Simulation summary

r²SCAN predicts that Er on Ca's site in CaF2 (space group Fm-3m) has a unpaired electrons outside 4f shells (charge +1) of 0.0 and a unpaired electrons outside 4f shells (charge 0) of 1.